Computed values

[r2SCAN+rVV10] α-cristobalite SiO2(101) surface with 4.9 single silanol groups per nm², band of the bend of OH bonded to Si (the higher in wavenumber of 2 such; one mode per cell) at the reacting site after the step O-H* + Hf(OiPr)4 → O-Hf(OiPr)3* + iPrOH, 1.6 nm² per periodic cell (remark: such values missed their lab check in r2SCAN+rVV10; the product may have lower forms): band position (harmonic approximation) = 1086 1/cm, ν̃_harm with H replaced by ²H = 805 1/cm